| Crystal | Space group | Theory | Magnetic moment [μB per atom] |
|---|---|---|---|
| cubic Be4 Cu1 Si1 | F-43m | PBEsol | 0.00 |
| monoclinic Cd1 F5 Lu1 | P21/c | PBE0 | 0.00 |
| trigonal Mo4 Sb6 Te17 | P312 | r²SCAN+rVV10 | 0.00 |
| cadmoselite (CdSe) | - | r2SCAN | 0.00 |